DFT results

With PBEsol, we obtain for Al substituting for Sn in Pd8AuSn2 (space group P-1) (1 of 6 replaced) a N(E) within ~0.4 eV of EF of 0.515 states/eV per atom.
With PET-OMat-S (machine-learned potential), we obtain for Au4Ag5 (space group I4/mmm) an atomic volume of 17.8 Å3/atom.
With rev-vdW-DF2, we obtain for the neutral Mo vacancy (next to 6 Se) in ordered W0.5Mo0.5S0.25Se1.75 (space group P3m1) (36 atoms per supercell) (remark: doubtful: the moment doesn't fit the electron count, so bands are partly filled on this k-mesh) a total spin moment per cell of 0.750 μB and a largest atomic spin magnetic moment of 0.121 μB.
With HSE06, we obtain for Zn substituting for Ca in Ca3AlO (space group Pm-3m) (1 in 24) (remark: doubtful: it includes the strain energy of another functional's geometry) a substitution energy of 1.85 eV.
With r2SCAN, we obtain for Sr2AsI (space group R-3m) a calculated direct band gap of 1.961 eV.
Calculations on Ti substituting for vanadium in HfVF6 (space group Fm-3m) (1 of 4 replaced) with r2SCAN yield a total spin moment per cell of 11 μB and a largest atomic spin magnetic moment of 2.421 μB.
With r²SCAN+SOC, we obtain for a neutral Zn-on-Ag antisite in BaAgZn2 (space group R-3m) (32-atom cell, from the pure elements) a ΔEf of -0.07 eV.
With HSE06, we obtain for Si substituting for As (next to 1 Al and 3 Ga) in GaAl2As3 (space group P3m1) (1 of 12 replaced) (remark: doubtful) a total spin moment per cell of 0.000 μB and a largest atomic spin magnetic moment of 0.000 μB.